formula & method & remark & rate constant k_hop(25 °C) per path, second easiest direction [s⁻¹] & rate constant k_hop(100 °C) per path, second easiest direction [s⁻¹] & rate constant k_hop(250 °C) per path, second easiest direction [s⁻¹] & rate constant k_hop(400 °C) per path, second easiest direction [s⁻¹] \\
\hline
a single Mg adatom on Cu(110) & transition-state theory on r²SCAN+rVV10 & this method missed its lab check on barriers & 0.019 & 16 & 34000 & 2.4e+06 \\
Au/W(100) (single adatom) & transition-state theory on RPBE with r²SCAN+rVV10's prefactor & the same calculation in r2SCAN+rVV10 missed its lab check on barriers & 370000 & 7.5e+06 & 2.3e+08 & 1.6e+09 \\
individual lead atom on otherwise adsorbate-free NiSi(010) (Pnma indexing, smallest lattice constant b) & transition-state theory on r²SCAN+rVV10 & this method missed its lab check on barriers; probably depends on the cell's size; the thin slab distorts; the surface is metastable, as it has a lower form & 5.8 & 1200 & 480000 & 1.3e+07 \\